First-principles data

We ran LDA on tetragonal LaMnSiN [P4/nmm] (spin polarization neglected) (remark: doubtful: it includes the strain energy of another functional's geometry) and found that its energy relative to the ferromagnetic start is 62.37 meV per Mn atom.